Crystal  Space group  System  Method  Result  observed
AlO(OH)  #29  -  r2SCAN  bulk modulus 186 GPa  AlO(OH) (phase not stated): bulk modulus = 134 GPa
Mn2FeAl2  #139  -  r2SCAN  net magnetic moment 0.00 μB per atom  -
B3O3N  R32  (01-12) surface  r2SCAN  surface energy 0.61 J/m²  -
GaRuO4  #13  -  r2SCAN  volume 10.2 Å³ per atom  -
TiMoMn2  #225  -  r2SCAN  formation energy -0.03 eV per atom  -
YMg3N3  P63/mmc  -  r2SCAN  volume 13.1 Å³ per atom  -
Sc2SnSe5  #13  -  r2SCAN+rVV10  theoretical least direct gap 0.74 eV  -
InSi3N5  #33  -  PET-MAD, harmonic, on a structure that the potential relaxed and DFT didn't  lowest optical phonon at Γ (negative if imaginary) by a learned potential 73 cm⁻¹; highest phonon at Γ without the LO shift by a learned potential 1098 cm⁻¹; lowest phonon among the waves that double the cell (negative if imaginary) by a learned potential 47 cm⁻¹; most imaginary phonon (negative, or 0 if there is none) by a learned potential 0 cm⁻¹; top of the phonon spectrum by a learned potential 1125 cm⁻¹; mean phonon frequency by a learned potential 548 cm⁻¹  -
Bi2O3  #154  -  r2SCAN  formation energy -1.18 eV per atom  Bi2O3 (P21/c): formation enthalpy = -573.9 kJ/mol
Sc4InN5  #139  -  r2SCAN  formation energy -1.41 eV per atom  -
YMo2N5  #90  -  r2SCAN  formation energy -0.74 eV per atom  -
NiV2O5  P-1  -  r2SCAN+U  volume 11.0 Å³ per atom  -
Fe8Si  #148  double counting: fixed, bands: pbesol, kelvin: 600  PBEsol+DMFT at 600 K with a fixed double counting  magnetic ions' share of the states at the poorer edge of the gap by DMFT, taken as 0 if there is no gap or a wide band sets it 0.00 %; mean lasting moment of the Fe atoms by DMFT 1.73 μB  -
PaMoO4  #109  -  r2SCAN  shear modulus 57 GPa; Young's modulus 154 GPa  -
LaO2  #63  -  r2SCAN  largest atomic moment 0.75 μB; magnetisation 0.28 T; lead of parallel spins over the best other order 15 meV per magnetic atom  -
KPF6  #148  -  r2SCAN  shear modulus 11 GPa; Young's modulus 29 GPa  -